First-principles data

r²SCAN+rVV10 run on SiO2(101) surface (α-cristobalite) bearing 4.9 OH/nm² as single silanols, reaction O-Sb(NMe2)2* + H2O + H2O → O-Sb(NMe2)(OH)* + HNMe2 + H2O (co-reactant's ligand exchange; following O-H* + Sb(NMe2)3 → O-Sb(NMe2)2* + HNMe2; the grafted Sb is bonded to one O of the surface), 1.63 nm² surface cell finished: lower bound on the imaginary frequency of the transition state = 761 cm-1